HSE06 predicts that hydrogen interstitial close to the amorphous HfO2/amorphous SiO2 interface (within amorphous HfO2, 3.8 Å off interface 1, attached to 1 O in charge state q = +1, to 3 Hf in charge state q = -1) (remark: one site in one model; a metastable level; this method missed its lab check) has a defect level (0/-1) above E_V of a-HfO2 of 1.85 eV, a thermodynamic transition level (0/-1), energy below the conduction band minimum of amorphous HfO2 of 3.70 eV, a defect level (0/-1) above E_V of a-SiO2 of 2.62 eV and a thermodynamic transition level (0/-1), energy below the conduction band minimum of amorphous SiO2 of 4.85 eV.

HISS gives an O vacancy near the interface of amorphous HfO2 on amorphous Al2O3 (1.0 Å into the amorphous Al2O3 from interface 2, at a site bonded to 2 Al + 1 Hf) (remark: one site in one model; a metastable level in HSE06; not converged with the cell's size; a lower structure may be missing; the same calculation in HSE06 missed its lab check) a defect level (+2/+1) above E_V of a-HfO2 of 4.81 eV.